Formula  Space group  Case  Functional  Ca displacement from the ideal lattice site [Å]
4H-SiC  P63mc  Ca on Si's site, 4H polytype, quasi-cubic (k) Si site, charge +1, 3 unpaired electrons  r2SCAN  0.08
bixbyite In2O3  Ia-3  Ca on In's site, C2-symmetric In site, charge -1  r2SCAN  0.00
diamond (C)  -  substitutional Ca impurity, charge -1, 1 unpaired electron  r2SCAN  0.32